DFT results

We ran r²SCAN on the (0001) surface of HgP2 (space group P63/mmc) and found that its E_surf is 0.09 J/m².
When the (221) surface of Li2PdIn (space group F-43m) is calculated with GGA-PBEsol, the E_surf is 0.93 J/m².
We ran r2SCAN+D4 on the (20-1) surface of As2OS2 (space group P-1) (remark: may be polar) and found that its E_surf is 0.27 J/m².
We ran r²SCAN on the (105) face of Al2Ni (space group I4/mmm, #139) (non-spin-polarized) and found that its E_surf is 1.78 J/m².
When the (001) face of IrCs2OCl5 (space group Cmcm, #63) is calculated with r²SCAN, the E_surf is 0.11 J/m².
When the (11-20) face of ZnMg4S5 (space group R3m, #160) is calculated with r²SCAN, the E_surf is 0.63 J/m².
When the (110) surface of Ba2ZnN2 (space group I4/mmm) is calculated with r2SCAN+rVV10, the E_surf is 0.55 J/m².
When the (131) surface of WMoB (space group Fmmm) is calculated with r²SCAN, the E_surf is 3.26 J/m².